Simulation summary

Ta substituting for As in β-As2Te3 (R-3m) (1 in 14) was studied in r2SCAN+D3(BJ), where its net spin magnetic moment per cell equals 2 μ_B and its largest on-site spin moment equals 0.892 μ_B.
A K-on-Sr substitution (KSr) in SrBi2O4 (C2/m, #12) (1 out of 4) was studied in rev-vdW-DF2 (remark: doubtful: it includes the strain energy of another functional's geometry), where its ΔE_sub equals 4.7 eV.
Within SG4, a (100)-oriented surface of Ba2HgSbBi (Cmc21, #36) (film thickness 9.8 Å) is found to have an electron affinity of 2.8 eV.
A (110)-oriented surface of Cu2SiS3 (Cmc21, #36) (film thickness 5.4 Å) was studied in GGA-PBEsol, where its VBM depth below vacuum equals 5.4 eV.
A (100)-oriented surface of Ga2AlSb3 (Cmc21, #36) (film thickness 13.0 Å) was studied in r²SCAN, where its theoretical smallest valence-to-conduction band gap at the same k-point equals 1.371 eV.
The (110) surface of NaCdAs (F-43m) (13.8 Å film) was studied in r2SCAN+rVV10, where its specific surface energy equals 0.5 J/m^2.
Y3ScAl4 (P4/mmm, #123) was studied in r²SCAN, where its V/N equals 22 A^3/atom.
Within r²SCAN, an Au-on-Ga substitution (AuGa) in MAX-phase Ta2GaC (1 out of 8) is found to have a N(E) within ~0.4 eV of EF of 0.349 states/eV per atom.
Cu3BiTe4 (Fmm2, #42) was studied in HSE, where its theoretical energy gap equals 0.0 eV.
Within OFR2, Nb substituting for Ni in Ti2Ni (Fd-3m) (1 in 8) is found to have a N(E) within ~0.4 eV of EF of 1.096 states/eV per atom.
Sc2Ru6B (Fm-3m, #225) was studied in HSE, where its theoretical energy gap equals 0.0 eV.
Within HSE, a neutral Te-on-Se antisite defect (TeSe) (site 1 of 4) in Cd6SSe4Te (Cm, #8) (calculated in a cell of 36 atoms) is found to have a theoretical largest spacing between adjacent energy levels near the Fermi level of 1.297 eV and a theoretical HOMO-LUMO gap of 1.297 eV.
Within N12, an As-on-Se substitution (AsSe) in HgZnSe2 (P-4m2, #115) (1 out of 16) is found to have a theoretical HOMO-LUMO gap of 0.000 eV.
Within HSE06+D3(BJ), a neutral Cl vacancy defect (VCl) (site 2 of 8) in W6PCl17 (Imm2, #44) (calculated in a cell of 24 atoms) (remark: doubtful: a hybrid seldom loses a moment, so this one has probably kept a false state from its start) is found to have a theoretical HOMO-LUMO gap of 0.000 eV, a net spin magnetic moment per cell of 0.000 μ_B and a largest on-site spin moment of 0.620 μ_B.
Within GGA-PBEsol, a neutral Ti vacancy defect (VTi) (14-fold site) in Ti3Fe4Ga (P4/mmm, #123) (32-atom cell, μi = μi(pure element)) is found to have a ΔEf of 4.9 eV.
Within PET-OMAD-S (machine-learned potential), Nb2W4Mo3 (P-3m1) is found to have an elastic stiffness coefficient c44 of 98.45 GPa, a polycrystalline Poisson's ratio ν (Hill average) of 0.337, a longitudinal acoustic velocity (polycrystalline average) of 5.164 km/s, a polycrystalline transverse sound velocity of 2.562 km/s and a θD from the mean sound velocity of 340.3 K.
The (100) surface of CaMgAuAl (C2/m) (10.3 Å film) was studied in GGA-PBEsol, where its work function φ equals 2.6 eV.
Within r²SCAN, Ba2SiSe3S2 (Cm, #8) is found to have a theoretical energy gap of 1.5 eV.
A neutral Pt vacancy defect (VPt) in Mg3Pt2Au (P4/mmm, #123) (54-atom cell, μi = μi(pure element)) was studied in rev-vdW-DF2 (remark: doubtful: it includes the strain energy of another functional's geometry), where its ΔEf equals 1.8 eV.
Within HISS, a neutral Se vacancy defect (VSe) (site 1 of 2) in In2SeS (P63mc, #186) (calculated in a cell of 48 atoms) is found to have a theoretical largest spacing between adjacent energy levels near the Fermi level of 1.377 eV and a theoretical HOMO-LUMO gap of 1.377 eV.
Within r²SCAN, a (11-20)-oriented surface of Sr2NiGe (R3m, #160) (film thickness 6.3 Å) is found to have a specific surface energy of 0.7 J/m^2.
Within HSE, a (110)-oriented surface of In2BiTe (Cmcm, #63) (film thickness 9.1 Å) is found to have a theoretical energy gap of 0.0 eV.
A Pd-on-Ni substitution (PdNi) in Sc3NiZn2 (C2/m, #12) (1 out of 4) was studied in PET-OMat-S (machine-learned potential), where its ΔE_sub equals -0.8 eV.
A (010)-oriented surface of Cd3Se2Te (Fdd2, #43) (film thickness 13.2 Å) was studied in r²SCAN, where its specific surface energy equals 0.3 J/m^2.
Within GGA-PBEsol, a P-on-Sb substitution (PSb) (5-fold site) in USb2 (P4/nmm, #129) (1 out of 16) is found to have a ΔE_sub of -0.4 eV.
Within r²SCAN, a (100)-oriented surface of Sc2Ru3Al (Cmmm, #65) (film thickness 4.3 Å) is found to have a work function φ of 3.8 eV.
A (001)-oriented surface of Ta2MoGe2Si4 (C2, #5) (film thickness 19.8 Å) was studied in LDA, where its work function φ equals 4.4 eV.
A (001)-oriented surface of IrIn2O6 (P42/mnm, #136) (film thickness 4.9 Å) was studied in HSE (remark: doubtful: it includes the strain energy of another functional's geometry), where its specific surface energy equals 1.7 J/m^2.
Within HSE12, a (010)-oriented surface of γ-CsPbI3 (Pnma, #62) (film thickness 9.5 Å) is found to have a theoretical smallest valence-to-conduction band gap at the same k-point of 3.838 eV.
PtTeSe4 (C2/m, #12) was studied in rVV10, where its V/N equals 25 A^3/atom.
A neutral N vacancy (next to 2 V and 4 W) in VW3N4 (Pmm2) (32-atom cell, from the pure elements) was studied in r2SCAN+SOC, where its ΔEf equals 0.9 eV.
A (11-20)-oriented surface of Bi (P63/mmc, #194) (film thickness 10.7 Å) was studied in PBEsol+D3(BJ) (remark: doubtful), where its N(E) within ~0.2 eV of EF equals 0.052 states/eV per atom.